At the r²SCAN level, the monoclinic β polymorph of Ga2O3 (C2/m) with Ga-site Lu doping (site fraction 8.33%, dopant density 3.2×10²¹/cm³) (periodic array of neutral dopants, site beside 6 O, at the undoped r2SCAN lattice) (remark: not checked against measurements) shows a mean linear lattice strain if the cell were freed of 1.032 %, a lattice strain along a if the cell were freed of 1.056 %, a lattice strain along b if the cell were freed of 1.376 %, a lattice strain normal to a and b if the cell were freed of 0.663 %, a linear lattice strain per dopant density of 3.25 Å³ and a calculated change in the band gap from the dopants' lattice strain alone of -0.245 eV.

According to r²SCAN, heavily As-doped Si3Ge (P-4m2) with 2.08% substitution on the Si sublattice (7.5×10²⁰ cm⁻³) (ordered alloy, periodic array of neutral dopants, site beside 2 Si and 2 Ge, at the undoped r2SCAN lattice, site symmetry mm2) (remark: not checked against measurements; another form is close in energy, and other methods may prefer it; rough, as the carriers share unlike valleys) has a mean linear lattice strain if the cell were freed of 0.019 %, a lattice strain along c if the cell were freed of 0.093 %, a lattice strain perpendicular to c if the cell were freed of -0.018 %, a linear lattice strain per dopant density of 0.25 Å³ and a calculated change in the band gap from the dopants' lattice strain alone of -0.004 eV.

According to r²SCAN, GaAs (F-43m) with 6.25% of the As atoms replaced by N (1.4×10²¹ cm⁻³) (host at its undoped r2SCAN lattice constants, with an ordered array of neutral impurities) has a mean linear lattice strain if the cell were freed of -1.284 % and a linear lattice strain per dopant density of -9.35 Å³.

According to r²SCAN, Nb-doped ZnO (P63mc, 2.08% of Zn sites substituted, 8.8×10²⁰ cm⁻³) (periodic array of neutral dopants, at the undoped r2SCAN lattice, site symmetry m) (remark: not checked against measurements; another form is close in energy, and other methods may prefer it) has a mean linear lattice strain if the cell were freed of 0.345 %, a lattice strain along c if the cell were freed of 0.060 %, a lattice strain perpendicular to c if the cell were freed of 0.487 %, a linear lattice strain per dopant density of 3.91 Å³ and a calculated change in the band gap from the dopants' lattice strain alone of -0.010 eV.

According to r²SCAN, F-43m InAs containing 2.8×10²⁰ cm⁻³ of Cd_In defects (1.56% of In sites) (ordered array of charge-neutral dopants, undoped lattice constants from r2SCAN+rVV10) (remark: not checked against measurements) has a mean linear lattice strain if the cell were freed of -0.017 %, a linear lattice strain per dopant density of -0.62 Å³ and a calculated change in the band gap from the dopants' lattice strain alone of 0.003 eV.

At the r²SCAN level, N-doped Si (Fd-3m, 7.7×10²⁰ cm⁻³, 1.56 at.% substitutional N) (periodic doping, neutral charge state, lattice vectors held at pristine r2SCAN values, 3m symmetry at the dopant) (remark: another form is close in energy, and other methods may prefer it) shows a mean linear lattice strain if the cell were freed of -0.457 % and a linear lattice strain per dopant density of -5.90 Å³.

At the r2SCAN+rVV10 level, 2H-WS2 (P63/mmc) with Ta on 12.5% of the W sites (2.3×10²¹ cm⁻³) (bulk layered crystal, periodic array of neutral dopants, at the undoped r2SCAN+rVV10 lattice) (remark: not checked against measurements) shows a mean linear lattice strain if the cell were freed of 0.065 %, a lattice strain along c if the cell were freed of -1.364 %, a lattice strain perpendicular to c if the cell were freed of 0.780 %, a linear lattice strain per dopant density of 0.28 Å³ and a calculated change in the band gap from the dopants' lattice strain alone of -0.081 eV.

According to r²SCAN, 4H-SiC (P63mc) with Al on 1.56% of the C sites (7.6×10²⁰ cm⁻³) (periodic array of neutral dopants, site beside 4 Si (hexagonal), at the undoped r2SCAN lattice, site symmetry 3m) (remark: not checked against measurements; another form is close in energy, and other methods may prefer it) has a mean linear lattice strain if the cell were freed of 0.474 %, a lattice strain along c if the cell were freed of 0.587 %, a lattice strain perpendicular to c if the cell were freed of 0.418 %, a linear lattice strain per dopant density of 6.27 Å³ and a calculated change in the band gap from the dopants' lattice strain alone of -0.008 eV.

According to r²SCAN, Hf-doped ZnO (P63mc, 2.08% of Zn sites substituted, 8.8×10²⁰ cm⁻³) (host at its undoped r2SCAN lattice constants, with an ordered array of neutral impurities) (remark: not checked against measurements) has a mean linear lattice strain if the cell were freed of 0.400 %, a lattice strain along c if the cell were freed of 0.377 %, a lattice strain perpendicular to c if the cell were freed of 0.412 %, a linear lattice strain per dopant density of 4.54 Å³ and a calculated change in the band gap from the dopants' lattice strain alone of -0.017 eV.

According to r²SCAN, B-substituted 3C-SiC (F-43m) at a doping level of 1.8×10²¹ atoms/cm³ (3.7% of Si lattice positions) (host at its undoped r2SCAN lattice constants, with an ordered array of neutral impurities) (remark: not checked against measurements) has a mean linear lattice strain if the cell were freed of -0.368 %, a linear lattice strain per dopant density of -2.05 Å³ and a calculated change in the band gap from the dopants' lattice strain alone of -0.007 eV.

According to r²SCAN, F-43m SiGe containing 3.7×10²⁰ cm⁻³ of Sn_Si defects (1.56% of Si sites) (chemically ordered alloy, periodic neutral impurities, r2SCAN lattice of the undoped host) (remark: not checked against measurements) has a mean linear lattice strain if the cell were freed of 0.152 %, a linear lattice strain per dopant density of 4.15 Å³ and a calculated change in the band gap from the dopants' lattice strain alone of 0.007 eV.

At the r2SCAN+rVV10 level, 2H-WS2 (P63/mmc) substitutionally doped with phosphorus to 3.7×10²⁰ cm⁻³ (1% of the sulfur sites) (layered crystal in bulk form, ordered neutral dopants, lattice vectors from the r2SCAN+rVV10-relaxed undoped crystal) (remark: not checked against measurements) shows a mean linear lattice strain if the cell were freed of -0.092 %, a lattice strain along c if the cell were freed of -0.457 %, a lattice strain perpendicular to c if the cell were freed of 0.091 %, a linear lattice strain per dopant density of -2.50 Å³ and a calculated change in the band gap from the dopants' lattice strain alone of -0.025 eV.

At the r²SCAN level, ZnO (space group P63mc) doped with 2.6×10²¹ cm⁻³ Ca (6.25% of the Zn sublattice) (host at its undoped r2SCAN lattice constants, with an ordered array of neutral impurities) (remark: not checked against measurements) shows a mean linear lattice strain if the cell were freed of 0.809 %, a lattice strain along c if the cell were freed of 0.735 %, a lattice strain perpendicular to c if the cell were freed of 0.846 %, a linear lattice strain per dopant density of 3.06 Å³ and a calculated change in the band gap from the dopants' lattice strain alone of -0.035 eV.

According to r²SCAN, the monoclinic β polymorph of Ga2O3 (C2/m) with O-site Se doping (site fraction 2.78%, dopant density 1.6×10²¹/cm³) (periodic array of neutral dopants, site beside 3 Ga (1 of them tetrahedral), at the undoped r2SCAN lattice) (remark: not checked against measurements) has a mean linear lattice strain if the cell were freed of 0.804 %, a lattice strain along a if the cell were freed of 0.359 %, a lattice strain along b if the cell were freed of 0.753 %, a lattice strain normal to a and b if the cell were freed of 1.301 %, a linear lattice strain per dopant density of 5.07 Å³ and a calculated change in the band gap from the dopants' lattice strain alone of -0.194 eV.

At the r²SCAN level, SiGe (F-43m) with 6.25% of the Ge atoms replaced by Al (1.5×10²¹ cm⁻³) (chemically ordered alloy, periodic neutral impurities, r2SCAN lattice of the undoped host) (remark: not checked against measurements) shows a mean linear lattice strain if the cell were freed of 0.165 %, a linear lattice strain per dopant density of 1.13 Å³ and a calculated change in the band gap from the dopants' lattice strain alone of 0.008 eV.

According to r²SCAN, P-doped Ge (Fd-3m, 8.1×10²⁰ cm⁻³, 1.85 at.% substitutional P) (host at its undoped r2SCAN lattice constants, with an ordered array of neutral impurities) (remark: rough, as the carriers share unlike valleys) has a mean linear lattice strain if the cell were freed of 0.062 % and a linear lattice strain per dopant density of 0.77 Å³.

According to r²SCAN, Si (Fd-3m) with Te on 1.56% of the Si sites (7.7×10²⁰ cm⁻³) (periodic array of neutral dopants, at the undoped r2SCAN lattice) has a mean linear lattice strain if the cell were freed of 0.260 % and a linear lattice strain per dopant density of 3.36 Å³.

At the r²SCAN level, InGaZnO4 (space group R3m) with 6.25% Hf substitution on the Zn sublattice (7.7×10²⁰ cm⁻³) (crystal with Ga and Zn segregated by layer, superlattice of neutral dopant atoms, dopant-free r2SCAN cell parameters) (remark: not checked against measurements) shows a mean linear lattice strain if the cell were freed of 0.383 %, a lattice strain along c if the cell were freed of 0.558 %, a lattice strain perpendicular to c if the cell were freed of 0.295 %, a linear lattice strain per dopant density of 4.99 Å³ and a calculated change in the band gap from the dopants' lattice strain alone of -0.049 eV.

According to r²SCAN, W-substituted InGaZnO4 (R3m, 25% of the Zn sublattice, 3.1×10²¹ cm⁻³) (crystal with Ga and Zn in separate layers, periodic array of neutral dopants, at the undoped r2SCAN lattice, site symmetry m) (remark: not checked against measurements; another form is close in energy, and other methods may prefer it) has a mean linear lattice strain if the cell were freed of 0.948 %, a lattice strain along c if the cell were freed of 0.902 %, a lattice strain perpendicular to c if the cell were freed of 0.971 %, a linear lattice strain per dopant density of 3.09 Å³ and a calculated change in the band gap from the dopants' lattice strain alone of -0.109 eV.

According to r²SCAN, Al-doped Si (Fd-3m, 9.2×10²⁰ cm⁻³, 1.85 at.% substitutional Al) (host at its undoped r2SCAN lattice constants, with an ordered array of neutral impurities) has a mean linear lattice strain if the cell were freed of 0.168 % and a linear lattice strain per dopant density of 1.83 Å³.

At the r2SCAN+rVV10 level, 2H-MoSe2 (P63/mmc) substitutionally doped with tantalum to 6.7×10²⁰ cm⁻³ (4.17% of the molybdenum sites) (layered crystal in bulk form, ordered neutral dopants, lattice vectors from the r2SCAN+rVV10-relaxed undoped crystal) (remark: not checked against measurements; rough, as the carriers share unlike valleys) shows a mean linear lattice strain if the cell were freed of -0.025 %, a lattice strain along c if the cell were freed of -0.719 %, a lattice strain perpendicular to c if the cell were freed of 0.322 %, a linear lattice strain per dopant density of -0.37 Å³ and a calculated change in the band gap from the dopants' lattice strain alone of -0.041 eV.

According to r²SCAN, F-43m GaAs containing 6.9×10²⁰ cm⁻³ of Sn_Ga defects (3.12% of Ga sites) (host at its undoped r2SCAN lattice constants, with an ordered array of neutral impurities) (remark: rough, as the carriers share unlike valleys) has a mean linear lattice strain if the cell were freed of 0.449 % and a linear lattice strain per dopant density of 6.55 Å³.

At the r²SCAN level, heavily N-doped Si3Ge (P-4m2) with 6.25% substitution on the Ge sublattice (7.5×10²⁰ cm⁻³) (ordered alloy, periodic array of neutral dopants, at the undoped r2SCAN lattice, site symmetry m) (remark: not checked against measurements; another form is close in energy, and other methods may prefer it) shows a mean linear lattice strain if the cell were freed of -0.523 %, a lattice strain along c if the cell were freed of -0.524 %, a lattice strain perpendicular to c if the cell were freed of -0.522 %, a linear lattice strain per dopant density of -6.93 Å³ and a calculated change in the band gap from the dopants' lattice strain alone of -0.035 eV.

At the r²SCAN level, SnO2 (P42/mnm) with Nb on 2.08% of the Sn sites (5.7×10²⁰ cm⁻³) (periodic array of neutral dopants, at the undoped r2SCAN lattice) (remark: not checked against measurements) shows a mean linear lattice strain if the cell were freed of 0.104 %, a lattice strain along c if the cell were freed of 0.099 %, a lattice strain perpendicular to c if the cell were freed of 0.107 %, a linear lattice strain per dopant density of 1.81 Å³ and a calculated change in the band gap from the dopants' lattice strain alone of -0.036 eV.

At the r²SCAN level, the 3C polytype of SiC (F-43m) in which indium substitutes for 0.926% of the silicon atoms (4.5×10²⁰ dopants per cm³) (host at its undoped r2SCAN lattice constants, with an ordered array of neutral impurities) (remark: not checked against measurements) shows a mean linear lattice strain if the cell were freed of 0.155 %, a linear lattice strain per dopant density of 3.47 Å³ and a calculated change in the band gap from the dopants' lattice strain alone of 0.003 eV.

At the r²SCAN level, heavily In-doped Si3Ge (P-4m2) with 1.56% substitution on the Ge sublattice (1.9×10²⁰ cm⁻³) (chemically ordered alloy, periodic neutral impurities, r2SCAN lattice of the undoped host) (remark: not checked against measurements) shows a mean linear lattice strain if the cell were freed of 0.061 %, a lattice strain along c if the cell were freed of 0.080 %, a lattice strain perpendicular to c if the cell were freed of 0.052 %, a linear lattice strain per dopant density of 3.25 Å³ and a calculated change in the band gap from the dopants' lattice strain alone of 0.003 eV.

At the r²SCAN level, the 3C polytype of SiC (F-43m) in which bismuth substitutes for 0.926% of the silicon atoms (4.5×10²⁰ dopants per cm³) (host at its undoped r2SCAN lattice constants, with an ordered array of neutral impurities) (remark: not checked against measurements) shows a mean linear lattice strain if the cell were freed of 0.178 %, a linear lattice strain per dopant density of 3.98 Å³ and a calculated change in the band gap from the dopants' lattice strain alone of 0.003 eV.

At the r²SCAN level, β-Ga2O3 (space group C2/m) doped with 9.5×10²⁰ cm⁻³ W substituting for 2.5% of the Ga (periodic array of neutral dopants, site beside 6 O, at the undoped r2SCAN lattice) (remark: not checked against measurements) shows a mean linear lattice strain if the cell were freed of 0.261 %, a lattice strain along a if the cell were freed of 0.263 %, a lattice strain along b if the cell were freed of 0.357 %, a lattice strain normal to a and b if the cell were freed of 0.162 %, a linear lattice strain per dopant density of 2.74 Å³ and a calculated change in the band gap from the dopants' lattice strain alone of -0.060 eV.

At the r²SCAN level, Sn-doped ZnO (P63mc, 2.08% of Zn sites substituted, 8.8×10²⁰ cm⁻³) (host at its undoped r2SCAN lattice constants, with an ordered array of neutral impurities) (remark: not checked against measurements) shows a mean linear lattice strain if the cell were freed of 0.335 %, a lattice strain along c if the cell were freed of 0.540 %, a lattice strain perpendicular to c if the cell were freed of 0.233 %, a linear lattice strain per dopant density of 3.80 Å³ and a calculated change in the band gap from the dopants' lattice strain alone of -0.019 eV.

At the r²SCAN level, Si3Ge (P-4m2) with Sb on 3.12% of the Ge sites (3.8×10²⁰ cm⁻³) (ordered alloy, periodic array of neutral dopants, at the undoped r2SCAN lattice) (remark: not checked against measurements; rough, as the carriers share unlike valleys) shows a mean linear lattice strain if the cell were freed of 0.095 %, a lattice strain along c if the cell were freed of 0.186 %, a lattice strain perpendicular to c if the cell were freed of 0.049 %, a linear lattice strain per dopant density of 2.52 Å³ and a calculated change in the band gap from the dopants' lattice strain alone of -0.001 eV.

At the r²SCAN level, ZnO (P63mc) with Si on 6.25% of the Zn sites (2.6×10²¹ cm⁻³) (periodic array of neutral dopants, at the undoped r2SCAN lattice) (remark: not checked against measurements) shows a mean linear lattice strain if the cell were freed of 0.182 %, a lattice strain along c if the cell were freed of -0.039 %, a lattice strain perpendicular to c if the cell were freed of 0.293 %, a linear lattice strain per dopant density of 0.69 Å³ and a calculated change in the band gap from the dopants' lattice strain alone of -0.004 eV.

At the r2SCAN+rVV10 level, 2H-MoSe2 (P63/mmc) substitutionally doped with niobium to 5.0×10²⁰ cm⁻³ (3.12% of the molybdenum sites) (layered crystal in bulk form, ordered neutral dopants, lattice vectors from the r2SCAN+rVV10-relaxed undoped crystal) (remark: not checked against measurements; rough, as the carriers share unlike valleys) shows a mean linear lattice strain if the cell were freed of -0.029 %, a lattice strain along c if the cell were freed of -0.600 %, a lattice strain perpendicular to c if the cell were freed of 0.257 %, a linear lattice strain per dopant density of -0.57 Å³ and a calculated change in the band gap from the dopants' lattice strain alone of -0.034 eV.